Calculated properties

AuGaI4 (space group No. 82) was studied in SOGGA, where its energy of formation equals -0.49 eV per atom.

Within DFT-PBEsol, In3GaSe4 (space group Cmcm) is found to have a volume of 25.8 Å³ per atom.

Li2GeSe3 (space group No. 44) was studied in r²SCAN+SOC, where its mean electron mass equals 0.36 electron masses.

Within DFT-r2SCAN, MgCu3B (space group No. 221) is found to have a calculated band gap of 0.00 eV.

Within DFT-PBEsol, Y3Zn (space group P4/mmm) is found to have a resistivity at 300 K of 59.8 μΩ cm.

Ca6ZrSe8 (space group No. 225) (P = 4 GPa) was studied in DFT-r2SCAN, where its lattice constant a equals 11.49 Å, its density equals 4.219 g/cm³, its mean distance to the nearest neighbour equals 2.800 Å, its shortest distance from Zr to its first shell of neighbours equals 2.716 Å, its longest distance from Zr to its first shell of neighbours equals 2.716 Å and its change in volume equals -7.181 %.

Within r²SCAN+rVV10, CoTeI (space group No. 59) (P = 1 GPa) (remark: without LO-TO splitting) is found to have a top optical phonon of 262 cm⁻¹.

Ti3MoCuNi (space group No. 139) was studied in DFT-r2SCAN, where its lowest optical phonon at the zone centre (negative if imaginary) equals -42.30 cm⁻¹.

Pb2Zn2S3Te (space group No. 6) (in the Pb2Cd2S3Te lattice) was studied in r²SCAN+rVV10, where its calculated band gap equals 1.42 eV.

Ti2Ge (space group No. 194) (in the Ti2Sn lattice) was studied in DFT-r2SCAN, where its density of states within about 0.2 eV of the Fermi level equals 0.594 states/eV per atom, its spin polarisation near the Fermi level equals 14.10 % and its largest spin moment on one atom equals 0.382 μB.

SrLiAs (space group No. 194) was studied in PBEsol+D3(BJ), where its elastic constant C13 equals 27.06 GPa, its elastic constant C33 equals 68.05 GPa, its elastic constant C44 equals 44.29 GPa, its Poisson's ratio (Hill average) equals 0.169, its longitudinal speed of sound in a polycrystal equals 4.885 km/s and its transverse speed of sound in a polycrystal equals 3.082 km/s.

Na2AcYSe4 (space group No. 10) was studied in mTASK, where its mean electron mass equals 0.58 electron masses.

Within MACE-MPA-0 (machine-learned potential), Li4OBrI (space group No. 107) is found to have an elastic constant C44 of 13.85 GPa, a Poisson's ratio (Hill average) of 0.204, a longitudinal speed of sound in a polycrystal of 3.559 km/s, a transverse speed of sound in a polycrystal of 2.171 km/s and an elastic Debye temperature of 272.1 K.

Within r²SCAN+D3(BJ), ordered GeS0.5Se1.5 (space group No. 6) (in the Hf2SSe3 lattice) is found to have a calculated band gap of 0.29 eV.

CoNiZn2 (space group No. 123) was studied in TM, where its energy of formation equals -0.15 eV per atom.

Sr2CdSb2 (space group Cmc21) (-1% uniaxial strain along [001]) was studied in PET-MAD-S 1.6 (machine-learned potential), where its volume equals 33.6 Å³ per atom.